{"compound": "copper cadmium chloride (Cu2CdCl4)", "space_group": "I-42m", "system": "on the lattice of Cu2ZnCl4", "method": "HSE06", "mean nearest-neighbour (NN) spacing [Å]": 2.358, "average distance from the Cd site to its 4 nearest neighbors [Å]": 2.481}
{"compound": "Fe-Pt-Pd compound FePt4Pd3", "space_group": "I4/mmm", "method": "PBEsol+DMFT", "theoretical band gap E_g [eV]": 0.00}
{"compound": "Hf4Se", "space_group": "Pm-3m", "method": "r²SCAN", "ρ [g/cm3]": 11.22, "mean nearest-neighbour (NN) spacing [Å]": 2.651, "unit cell dimension a [Å]": 4.896, "average distance from the Se site to its 6 nearest neighbors [Å]": 2.448}
{"compound": "Ba3SiS", "space_group": "Imma", "method": "SG4", "volume [Å³ per atom]": 38.6}